HSE06 ΔSCF on r²SCAN+rVV10 geometries run on NH₂/H-terminated AlN(10-10) (one NH₂ on each top-layer Al, one H on each top-layer N), C atom (in C5H5Mg; bonded to H and 2 C; one of 2 alike) of the adsorbed product of the step N-H* + MgCp2 → N-Mg(C5H5)* + CpH, coverage 1.08 × 10¹⁴ cm⁻² (remark: not checked against measurements; the product may have lower forms) finished: C 1s binding energy minus that of C bonded to H, 2 C and Mg in gaseous MgCp2 = -1.61 eV
RPBE on rescaled r²SCAN geometries run on Ti₅Si₃ (space group P6₃/mcm, hexagonal), sulfur interstitial (Sᵢ), lowest-energy site, S coordinated by 6 Ti, relative to gas-phase S₂ (remark: not checked against measurements) finished: solution energy without ZPE correction = -3.15 eV, ZPE-corrected solution energy (ZPE from r2SCAN) = -3.10 eV
PBEsol on HSE06 geometries run on 4H-SiC (space group P63mc), Al on Si's site next to Mg on Si's site, 4H polytype, charge -1, spin 1, on the hexagonal site of Si and the quasi-cubic site of Si, about Cs symmetry, nucleus: Si with 4 C at 1.82 to 1.90 Å, 1.82 Å from the atom with the most spin, mean of 2 alike (remark: the isotropic part lacks core polarization) finished: ²⁹Si a_iso = 9.66 MHz, anisotropic ²⁹Si hyperfine constant b (A∥ = a + 2b) = 0.12 MHz
PBEsol ΔSCF on r²SCAN+rVV10 geometries run on α-cristobalite SiO₂(101) surface with 4.9 single silanol groups per nm², C atom (in C8H17N2Ni; bonded to H, N and 2 C; C-N 1.46 Å, C-C 1.52 to 1.53 Å) of the adsorbed product of the step O-H* + Ni(iPr-amd)2 → O-Ni(iPr-amd)* + HiPr-amd (iPr-amd = N,N'-diisopropylacetamidinato), coverage 0.61 × 10¹⁴ cm⁻² (remark: not checked against measurements; the product may have lower forms) finished: ΔBE(C 1s) vs. gas-phase CH₄ (reference C bonded to 4 H) = 1.02 eV
transition-state theory on PBEsol with r²SCAN+rVV10's prefactor run on isolated Ta adatom on Ir(100) (remark: the same calculation in r2SCAN+rVV10 missed its lab check on barriers) finished: single-path hopping rate in the most favorable direction at 25 °C = 1.1e-14 s⁻¹, single-path hopping rate in the most favorable direction at 100 °C = 2.2e-09 s⁻¹, single-path hopping rate in the most favorable direction at 250 °C = 0.0023 s⁻¹, single-path hopping rate in the most favorable direction at 400 °C = 5.0 s⁻¹
r2SCAN run on Ti2AlC (space group P63/mmc), Cd on Al's site (remark: not checked against measurements) finished: heat of solution of cadmium (references: bulk Cd and bulk Al) = 0.91 eV
rev-vdW-DF2 run on bare NiAl(110), ordered monolayer of the phosphonic acid C6H2F5O3P (R-PO(OH)2 → RPO3H* + ½ H2, R = pentafluorophenyl), 4.33 molecules per nm², 2 per cell finished: mean number of adsorbate–substrate bonds = 2 per molecule, bond length ⟨r(O_mol–Al_surf)⟩ = 1.93 Å
r²SCAN ΔSCF on r²SCAN+rVV10 geometries run on bare m-HfO₂(001) surface, C atom (bonded to 3 H and N; one of 2 alike) of intact adsorbed HNMe2, coverage 0.95 × 10¹⁴ cm⁻² (remark: its lab check passed, but had no case like this; the surface is metastable, as it has a lower form) finished: BE(C 1s) relative to E_vac of the surface prior to adsorption (single-line experimental calibration) = 291.55 eV
HSE06 run on Ga dangling bond (backed by three N) after O addition, near the interface of Si₃N₄ on the polar faces of GaN, interface 1 (Si₃N₄ on Ga-polar GaN(0001)), 0.6 Å into the GaN (remark: one site in one model; the passivant also bonds to other atoms) finished: integrated spin density in charge state -1 = 0.00 μ_B, d(O–Si), shortest bond of the O atom, q = -1 = 1.601 Å, atomic charge of O in the intrinsic atomic orbital basis, charge state -1 = -0.87 e
r2SCAN run on N vacancy near the SiO₂/polar-GaN interfaces, interface 2 (SiO₂ on N-polar GaN(000-1)), 5.9 Å into the GaN (remark: one site in one model; one charge is only metastable; the same calculation in HSE06 missed its lab check) finished: defect transition level (+2/+1) above E_V of GaN = -0.11 eV, defect transition level (+1/0) above E_V of GaN = 2.37 eV, defect transition level (0/-1) above E_V of GaN = 2.52 eV
rev-vdW-DF2 run on RhH(CO)4 adsorbed on Rh(111) precovered with 7.9 CO per nm², 1.01 nm² cell (remark: a bond is so stretched that an adsorbate may be little more than its pieces; a ligand is bound by another atom than usual; a pose with a barely broken bond is lower; an adsorbed state may be short-lived) finished: nearest-neighbour distance from adsorbate Rh to surface Rh = 2.77 Å, shortest C-Rh distance (adsorbate C, surface Rh) = 1.98 Å, shortest H-Rh distance (adsorbate H, surface Rh) = 1.70 Å, longest Rh–C bond in the adsorbed species = 2.02 Å, longest C–O bond in the adsorbed species = 1.20 Å, length of the Rh–H bond in the adsorbed state = 1.75 Å
r2SCAN run on interstitial N₂ in amorphous InGaZnO_x (In:Ga:Zn = 2:1:2) (remark: a learned potential made the glass; not checked against measurements; a lower hop is often missed; one hop doesn't show how mobile it is) finished: std. dev. among sites neighboring voids of the lowest single-hop E_a for N₂ migration (charge 0) = 0.59 eV
ωB97X-D3(BJ) run on the transition state of the gas-phase ligand exchange SiH2ClCH3 + Al(CH3)3 → SiH2(CH3)2 + Al(CH3)2Cl, singlet path finished: unsigned imaginary frequency ν_i = 288 1/cm, internuclear distance R(Si–Al) of the additional bond between the two reactant fragments = 2.84 Å, Mayer bond order (MBO) of the additional Si–Al bond linking the reactants = 0.15, Hirshfeld partial charge summed over the first reactant's atoms = 0.05 e
r²SCAN molecular dynamics run on initially bare Al(100), then modified (added F: 9.4 per nm²), recoil ejection of F from the surface, kick along the outward normal to the F atom, which has 1 F-Al bond to the surface and is outermost, 1.27 nm² cell at 0 K, one trajectory after a recoil of 8.417 eV finished: largest force drawing F back toward the surface = 4.47 eV/Å, outward normal displacement of F at peak force = 0.62 Å, angle between the flight direction and the surface normal as the F comes clear = 20 °, lateral KE of the ejected F as it comes clear = 0.14 eV, total kinetic energy of the slab atoms at the moment the F comes clear = 0.67 eV, maximum displacement magnitude among slab atoms when the F recoil has just cleared the surface = 0.52 Å
r²SCAN ΔSCF run on amorphous ternary oxide containing gallium and zinc in a mole ratio of 1 to 2, O atom (neighbours Zn at 1.89 Å (which has 4 O), Zn at 1.93 Å (4 O), Zn at 1.98 Å (4 O), Zn at 2.07 Å (4 O); 3.54 Å from the defect) at an O vacancy holding two H (charge 0; as two H on metals; the missing O was bonded to 1 Ga and 3 Zn; nearest metals Ga at 1.8 Å, Zn at 2.1 Å, Zn at 2.2 Å, Zn at 3.1 Å and Zn at 3.2 Å) (remark: not checked against measurements; a learned potential made the glass; includes a lasting rearrangement of the glass) finished: XPS chemical shift ΔE_b of the O 1s level relative to its mean in the defect-free film = 0.00 eV
r²SCAN on HSE06 geometries run on GaN, silver atom occupying a gallium lattice site (Ag_Ga), charge +1, spin 3/2, about C3v symmetry, nucleus: N with 3 Ga at 1.95 to 1.96 Å and 1 Ag at 2.14 Å, 2.14 Å from the atom with the most spin, mean of 4 alike (remark: in a test radical the isotropic part was over 25% off the all-electron value) finished: a_iso(¹⁴N) = 12.0 MHz, nitrogen-14 anisotropic hyperfine parameter (A∥ − a)/2 = 6.42 MHz